Computed values

| Compound | Space group | Case | Theory | Remark | Result |
|---|---|---|---|---|---|
| the reaction CH3CH(CH3)OH* → CH3CH(CH3)O* + H* on Rh(111) | - | - | harmonic transition-state theory on rev-vdW-DF2 | this method missed its lab check on barriers | log10(kf/s⁻¹) at 200 °C 6.6; log10(kf/s⁻¹) at 300 °C 7.7; log10(kf/s⁻¹) at 400 °C 8.5; log10 of the reverse rate constant in s⁻¹ at 300 °C, per site at unit coverages 4.7; log10 of the reaction probability per gas-surface collision at 300 °C -2.0 |
| monoclinic hafnium(IV) oxide | No. 14 | substitutional W impurity at the Hf site (W_{Hf}), total spin moment of 2 μB in the 0 charge state and 3 μB in the -1 charge state | HISS | a lower electronic state was found; such values missed their lab check | energy released on relaxing charge state 0 from the equilibrium geometry of charge state -1 to its own 1.47 eV; Huang–Rhys factor in charge state 0, starting from the geometry of charge state -1 39; effective vibrational energy ħΩ of the charge 0 state along the 0/-1 configuration coordinate 34 meV; energy released on relaxing charge state -1 from the equilibrium geometry of charge state 0 to its own 1.53 eV; Huang–Rhys factor in charge state -1, starting from the geometry of charge state 0 50; effective vibrational energy ħΩ of the charge -1 state along the 0/-1 configuration coordinate 27 meV |
| otherwise H-covered Si(110) | - | reaction Si2H6(g) → SiH3* + SiH3* (dissociative adsorption) at two top atoms that surface each other across a trough (bare Si and bare Si), 1.25 nm² cell | transition-state theory on rev-vdW-DF2//r2SCAN+rVV10 | r2SCAN+rVV10 missed its lab check on barriers; a barrierless path may exist | log10 k_ads→TS (k in s⁻¹) at 800 °C 9.9 |
| CH3NH* dissociation to CH2NH* + H* on the (110) face of the γ phase of TiAl, Al-terminated | - | - | harmonic transition-state theory on rev-vdW-DF2 | this method missed its lab check on barriers | log10(kf/s⁻¹) at 200 °C -0.4; log10(kf/s⁻¹) at 300 °C 1.9; log10(kf/s⁻¹) at 400 °C 3.5; log10 of the reverse rate constant in s⁻¹ at 300 °C, per site at unit coverages 3.7 |
| alpha-quartz silicon(IV) oxide | No. 154 | substitutional P impurity at the O site (P_{O}), charge -1, atom: P with 2 Si at 2.09 to 2.10 Å, part of the defect | r2SCAN ΔSCF | such values missed their lab check, which had only other elements | P 2p core-level binding energy shift relative to substitutional P on the Si site in charge state +1 -10.75 eV; initial-state P 2p binding-energy shift with respect to the P_Si defect with charge +1 -9.62 eV; final-state relaxation contribution to the P 2p BE shift (reference: P on the Si sublattice at charge +1) -1.13 eV |
| polar orthorhombic ZrO2 (space group 29) with cation-site In at 6.25% and compensating O vacancies on 1.56% of the O sublattice | - | (111) film, in-plane biaxial strain +2%, a single quasi-random Zr30In2O63 configuration | LDA | not checked against measurements | a-axis lattice parameter 5.261 angstrom; b 5.064 angstrom; c-axis lattice constant 5.072 angstrom |
| copper | No. 225 | N atom adsorption on the (111) surface, surface: vicinal (557) (no reconstruction), step: type A (close-packed, square microfacet), terrace width: 12.4 Å, coverage: 1 N per 7.6 Å of step, site: terrace-center hcp, coordination: 3 terrace Cu | r2SCAN+rVV10 on rescaled PBEsol geometries | not checked against measurements | energy relative to the most stable terrace site 0.11 eV |
| methylated silica glass (SiCOH) with equal numbers of methyl groups and Si atoms (simulation cell Si22C22O33H66) | - | reaction Si-CH3 + NH3 → Si-NH2 + CH4 of one molecule with one Si-CH3 bond, reaction at the bond whose TS lies lowest of those examined | rev-vdW-DF2 on r2SCAN+rVV10 geometries | barely checked against measurements; the glass is a bond-switching model; probably about 0.2 eV too low, to judge by coupled cluster on molecules; the molecule may have easier ways to react | Ea (from the molecule's lowest state next to the bond) 1.86 eV |
| polar o-phase (Pca21) HfO2 containing uncompensated O vacancies at a site concentration of 4.69% | - | σ = 0, Hf32O61 supercell | r2SCAN | not checked against measurements | polycrystalline bulk modulus in the Hill approximation 209 GPa; shear modulus (Voigt–Reuss–Hill average) 114 GPa |
| Si at an W site in a-W2N | - | site average | PBEsol on r2SCAN geometries | not checked against measurements; a learned potential made the glass; some hops differ from the host atom's; sites were chosen for an easy hop of the host's atom | energy gained on bringing a W vacancy from far away to a neighbouring site 0.01 eV |
| rutile TiO2 | - | (110) film strained 25% of the way to the lattice of RuO2, space group Cmmm, the ideal rutile cell's axes a ≤ b | r2SCAN+rVV10 | not checked against measurements; functionals disagree on whether it's polar; its symmetry isn't settled; undoped rutile TiO2 comes out much too soft | polarization P from ionic displacements and formal charges 0.0 μC/cm2 |
| gaseous ZnH(OH)⁺ | - | doublet, cation of: hydrido(hydroxo)zinc | ωB97X-D3(BJ) | - | zero-point energy correction 0.451 eV |
| an adlayer of atomic Cl on Co/Si-terminated CoSi2(110) | - | 1.21 nm² cell | rev-vdW-DF2 | - | Φ at 0.8 adsorbates per nm² 5.11 eV; adsorbate Bader charge, averaged over the adlayer, at 0.8 adsorbates/nm² -0.64 e; Φ at 3.3 adsorbates per nm² 5.13 eV; adsorbate Bader charge, averaged over the adlayer, at 3.3 adsorbates/nm² -0.63 e; Φ at 4.9 adsorbates per nm² 5.12 eV; adsorbate Bader charge, averaged over the adlayer, at 4.9 adsorbates/nm² -0.63 e |
| 3R-moly disulfide | - | substitutional F impurity at the S site (F_{S}), lattice site of multiplicity 3 and Wyckoff letter a, bonded to 3 Mo, bond lengths averaging 2.40 Å | r2SCAN+rVV10 with HSE06 band edges | this method missed its lab check on levels | zero-phonon line for electron capture in charge state +1 0.73 eV; dFC (electron capture, initial charge state +1) 0.23 eV; avg. phonon energy (e⁻ capture at q = +1) 18 meV; Huang–Rhys factor (lower bound) for electron capture in the +1 charge state 12.7; classical barrier for nonradiative electron capture in the +1 charge state 0.27 eV; PL band width W(300 K) for electron capture by the +1 state 0.26 eV |
| HCOO on CH2CHCH2/Mo(110) at a precoverage of 2.7 CH2CHCH2/nm² | - | lateral cell area: 1.12 nm² | rev-vdW-DF2 | this method missed its lab check on clean surfaces | formation energy taking H2O(g), CH4(g) and H2(g) as reference states -0.11 eV; adsorption energy penalty vs. the clean surface (positive = weaker binding) 0.05 eV |
| gas-phase reaction ZrCl3(OtBu) → ZrCl3 + OtBu | - | - | ωB97M-V//PBE0-D3(BJ) | not checked against measurements | bond strength as the dissociation enthalpy at T = 298 K 495.8 kJ/mol; Gibbs free energy change of the reaction at 298 K and 1 bar 445 kJ/mol; Gibbs free energy change of the reaction at 500 K and 1 bar 407 kJ/mol; Gibbs free energy change of the reaction at 700 K and 1 bar 371 kJ/mol |